CrSO6 (I4/mmm), at 7.5 GPa / DFT (PBEsol) / density of states within about 0.4 eV of the Fermi level 0.490 states/eV per atom
C₄Ge₄Si₇Sn (P3m1), +1.6% biaxial strain in the (0001) plane / DFT (PBEsol) / density of states within about 0.4 eV of the Fermi level 0.120 states/eV per atom / energy relative to the unstrained cell 4.938 meV/atom / mean in-plane stress, positive in tension 3.317 GPa